Calculated properties

Formula & System & Theory & Remark & d(COM–sheet mid-plane) [Å] & Lateral distance of the center of mass from the defect center [Å] & Acute angle between the line from the molecule's F to its H and the sheet's normal [degrees] & net charge of the molecule from Bader analysis [e] & Distance between the closest pair of molecule F and sheet H atoms [Å] & Shortest distance from the molecule's H to the sheet's H [Å] \\
\hline
one HF molecule on free-standing monolayer h-BN with a triangular nine-atom hole (six B and three N) whose 9 rim atoms each carry one H & at the transition state for passing through & r2SCAN+rVV10 & a lower path may be missing & 0.18 & 0.45 & 81 & -0.02 & 2.29 & 2.17 \\